- Zn2Fe3RhO8 (Cm): r2SCAN+U ΔG_OH* -0.23 eV, oxygen evolution overpotential η 0.57 V, Gibbs free energy change for converting adsorbed OH to adsorbed O 1.57 eV